First-principles data

At the CCSD(T) with measured sublimation enthalpies level, the reaction MoO2I2(g) + 2 NH3(g) → Mo(s) + H2(g) + I2(g) + N2(g) + 2 H2O(g) shows a reaction enthalpy at 298 K of 0.66 eV.
According to ωB97X-D3(BJ), gaseous Te(NHMe)(NEtMe) (name: (ethylmethylamido)(methylamido)tellurium) has a zero-point energy of 4.510 eV.
At the ωB97M-V/SMD//B3LYP-D4 level, the third transition state in the aqueous cleavage of the Si-Si bond of SiH(OH)2-SiH3 (a cluster model of silicon) by HF2⁻ with NH4⁺ (3 further explicit waters, etchant at 1 mol/L, its parts already together, associative path; at this point: 3 H transfers) shows an intrinsic atomic orbital charge on the central Si of 1.71 e and an intrinsic atomic orbital charge on the leaving Si of -0.12 e.
According to r²SCAN+rVV10, the reaction Si-O + NH3 → Si-NH2 + H-O of one molecule with one Si-O bond in amorphous-phase TiSi2O6 (at one 1.64 Å bond picked for a low transition state, with the attacked Si bonded to 4 O, and the leaving O to 1 Si and 1 Ti at an angle of 140° to the bond) (remark: barely checked against measurements; a learned potential made the glass; probably about 0.2 eV too low, to judge by coupled cluster on molecules; the search is unsure in glasses with a metal) has a transition-state energy (relative to the free gas and the empty glass) of -0.18 eV.
According to r2SCAN meta-GGA, a Ga atom (with a share of the trapped electrons; neighbours O at 1.88, 1.91 and 1.94 Å; nearest metal Ga at 2.76 Å; 1.49 Å from the defect) at an O vacancy with one H 2.4 Å away (charge -1; as H on metal; the missing O was bonded to 3 Ga; the metals nearest to the vacant site are Ga at 1.5 Å, Ga at 1.7 Å, Ga at 2.1 Å, Ga at 3.1 Å and Zn at 3.4 Å) in a-GaZnO (Ga:Zn = 5:1) (remark: such values missed their lab check; a learned potential made the glass; metals trap two of the electrons) has a quadrupole coupling C_Q of ⁷¹Ga of -15.6 MHz and a field-gradient asymmetry η of 0.87.
At the CCSD(T)//PBE0-D3(BJ) level, the gas-phase reaction RhCl2 → RhCl + Cl (remark: not checked against measurements; spin-orbit coupling is treated only roughly; the program warned about an electronic state) shows a bond dissociation enthalpy at 298 K of 306.7 kJ/mol.
At the r2SCAN meta-GGA level, Br hopping between interstitial positions in A-type lanthanum(III) oxide (path: the lowest for long-range travel within one plane, charge +1) (remark: not checked against measurements) shows a lowest principal value of the saddle's elastic dipole less the ground state's orientation average (positive if it expands the crystal) of -10.0 eV, a middle principal value of the saddle's elastic dipole less the ground state's orientation average (positive if it expands the crystal) of -4.7 eV and a highest principal value of the saddle's elastic dipole less the ground state's orientation average (positive if it expands the crystal) of 1.5 eV.
According to optB88-vdW on rev-vdW-DF2 geometries, an ordered monolayer of the phosphonic acid C4H11O3P (R-PO(OH)2 → RPO3H* + ½ H2, R = butyl) on clean Ti(0001) (4.49 molecules per nm², 1 per cell) (remark: not checked against measurements; r2SCAN+rVV10's magnetism here may be an artefact; without spin, though the layer may be magnetic) has a reaction energy per molecule (from the uncoated surface and the gas, negative if favourable) of -4.39 eV.
According to HSE06 ΔSCF on r²SCAN+rVV10 geometries, a C atom (in CH2Zn; bonded to 2 H and Zn) of the adsorbed product of the step O-ZnMe* + H → O-Zn(CH2)* + H2 (earlier: ZnMe2 binds at O-H and loses Me as CH4) on α-cristobalite SiO2(101) with 4.9 single silanols per nm² (coverage 0.61 per nm²) (remark: its lab check passed, but had no case like this; the product may have lower forms; less sure, as electrons probably drifted into a level that the hole pulls down; about the mean of a spin-split line) has a core-level C 1s binding energy (from the vacuum level of the adsorbate-free surface, calibrated to one measured line) of 290.17 eV.
According to RPBE//rev-vdW-DF2, OH adsorbed on (112)-oriented, Si-terminated tetragonal WSi2 after prior adsorption of 14.5 O atoms/nm² (1.24 nm² cell) (remark: the same calculation in rev-vdW-DF2 missed its lab check on clean surfaces; the surface itself rearranges; the layer rearranges into a higher form than its reference, and a lower one may exist; the layer has a lower arrangement that the search missed; may include a further rebuilding of the surface) has a formation energy (against H2O(g) and H2(g)) of -1.36 eV and a change in adsorption energy from the clean surface (positive if weaker) of -0.22 eV.
At the r2SCAN meta-GGA level, a near-interface O vacancy in SiO2/4H-SiC(1-100) (4.4 Å into the amorphous SiO2 from interface 1, at a site bonded to 2 Si) (remark: one site in one model; a metastable level in HSE06; the same calculation in HSE06 missed its lab check) shows a transition level above valence band of 4H-SiC (+2/+1) of 0.66 eV.
At the ωB97M-V//ωB97X-D3(BJ) level, the gas-phase protolysis TaH2(CH3)Cl2 + H2 → TaH3Cl2 + CH4 (remark: this method missed its lab check on activation energies) shows an activation enthalpy at 298 K (from separated reactants, singlet path) of 68.7 kJ/mol.
At the harmonic transition-state theory on rev-vdW-DF2 level, Al(CH3)2Cl* → Al(CH3)2* + Cl* on F-precovered Al/Ir-terminated IrAl(110) (9.8 F/nm²) (1.02 nm² cell) (remark: this method missed its lab check on clean surfaces' barriers; the surface itself rearranges; the layer rearranges into a higher form than its reference, and a lower one may exist; an adsorbed state may be short-lived; it may split as it lands; the layer has a lower arrangement that the search missed; the saddle has no imaginary mode on a rigid slab; the search may have missed a lower arrangement of the layer; may include a further rebuilding of the surface; may be too fast, as any rise to the separated fragments isn't counted) shows a log10 of the forward rate constant in s⁻¹ (200 °C) of 11.5, a log10 of the forward rate constant in s⁻¹ (300 °C) of 11.6 and a log10 of the forward rate constant in s⁻¹ (400 °C) of 11.7.
According to ωB97X-D3(BJ), the SiH(CH3)3 + HBr → SiBr(CH3)3 + H2 protolysis transition state in the gas phase (singlet path) has a magnitude of the imaginary frequency of 525 cm-1, a Si-H distance (additional bond between the two reactants) of 1.86 Å, a Si-H Mayer bond order (additional bond between the two reactants) of 0.21 and a total Hirshfeld charge on the first reactant's atoms of 0.32 e.
According to ωB97M-V/SMD//B3LYP-D4, the aqueous oxidation of the Ga-P bond of Ga(OH)2(H2O)-PH2 (a cluster model of GaP) by Br2 (3 further explicit waters, etchant at 1 mol/L, multistep oxidation) (remark: this method missed its lab check; no saddle was found, so a constrained structure stands in for it; includes the metal's uptake of water; the metal may hold too few waters) has an electronic energy of the second transition state relative to the separated reactants (Ga-P breaks) of -242.4 kJ/mol.
At the r²SCAN+rVV10//rev-vdW-DF2 level, the sublimation 1/4 Zn4(C4H10NO)4(Me)4(s) → ZnC5H13NO(g) (C4H10NO has SMILES CCN([O-])CC) (molecular crystal, space group P21/c, 4 formula units per primitive cell) (remark: the same calculation in rev-vdW-DF2 missed its lab check on differences between like compounds) shows a static sublimation energy (no vibrations) of 161.3 kJ/mol and a sublimation enthalpy at 298 K (estimated as the static energy minus 2RT) of 156.3 kJ/mol.